DFT results

triclinic CaBi₆O₄(PO₄)₄ (P1̄) | HSE06 | calculated energy gap 4.94 eV
hexagonal LaAgSn intermetallic (P6₃/mmc) | HSE06 | calculated energy gap 0.00 eV
monoclinic potassium beryllium selenide (K₂Be₃Se₄) (P2/c) | HSE06 | calculated energy gap 3.97 eV
rhombohedral Mo₃Se₃I (R3̄) | r2SCAN | calculated energy gap 0.00 eV
trigonal NaTlGeF₆ (P312) | r2SCAN | calculated energy gap 5.52 eV
rhombohedral calcium ruthenium oxide (Ca₄RuO₆) (R3̄c) | HSE06 | calculated energy gap 1.92 eV
LiCeBiS4 (Imma) | HSE06 | calculated energy gap 1.63 eV
LaCuO3 (Pbcm) | HSE06 | calculated energy gap 2.38 eV